Computed values

At the DFT-PBEsol level, As substituting for N (As$_\text{N}$) in cobalt nitride Co$_3$N [P6$_3$22, No. 182] (dopant: As, 25%) shows an a-axis lattice constant of 4.605 Å, a cell length c of 4.430 Å, a mean distance between the dopant and its 6 nearest neighbours of 2.289 Å and a per-atom volume change ΔV/V$_0$ of 8.084 %.
According to DFT-r2SCAN, the hafnium molybdenum tungsten oxide Hf$_2$MoWO$_{10}$ [Pm, No. 6] (remark: doubtful) has an a-axis lattice constant of 6.433 Å and a mean nearest-neighbour (NN) distance of molybdenum for a coordination number of 6 of 1.976 Å.
At the DFT-r2SCAN level, the calcium arsenide Ca$_5$As$_3$ [P6$_3$/mcm, No. 193] shows an a-axis lattice constant of 8.507 Å and a cell length c of 6.789 Å. Measurements on it find a = 8.43, c = 6.75 Å (Mn5Si3 type, X-ray diffraction).
At the DFT-r2SCAN level, Pt substituting for Cu (Pt$_\text{Cu}$) (site 2 of 6) in Cu$_{15}$In$_4$ intermetallic [P4/mmm, No. 123] (dopant: Pt, 3.33%) shows an a-axis lattice constant of 3.843 Å, a cell length c of 17.86 Å, a mean distance between the dopant and its 12 nearest neighbours of 2.738 Å and a per-atom volume change ΔV/V$_0$ of 0.654 %.
According to DFT-r2SCAN, La$_2$NiSn$_4$ intermetallic [Amm2, No. 38] has an a-axis lattice constant of 4.519 Å, a lattice constant b of 4.548 Å, a cell length c of 17.97 Å, a density of 7.294 g cm⁻³, an avg. NN distance r$_{NN}$ of 2.826 Å and a min. internuclear distance of 2.513 Å.
According to DFT-r2SCAN, Hf$_2$Cu$_2$SnSiAs$_2$ [P$\bar{4}$m2, No. 115] has an a-axis lattice constant of 3.751 Å, a cell length c of 9.645 Å, a density of 9.552 g cm⁻³, an avg. NN distance r$_{NN}$ of 2.622 Å and a mean nearest-neighbour (NN) distance of arsenic for a coordination number of 8 of 2.659 Å.
At the DFT-r2SCAN level, Ag substituting for Al (Ag$_\text{Al}$) in chalcopyrite CuAlTe$_2$ (dopant: Ag, 25%) shows an a-axis lattice constant of 6.011 Å, a cell length c of 12.20 Å, a mean distance between the dopant and its 4 nearest neighbours of 2.730 Å and a per-atom volume change ΔV/V$_0$ of 0.564 %.
At the DFT-r2SCAN level, Bi substituting for Cu (Bi$_\text{Cu}$) in copper chromium telluride CuCr$_2$Te$_4$ [I4$_1$/amd, No. 141] (1-in-4 replacement) shows an a-axis lattice constant of 8.086 Å, a cell length c of 11.44 Å, a mean distance between the dopant and its 4 nearest neighbours of 2.923 Å and a per-atom volume change ΔV/V$_0$ of 6.303 %.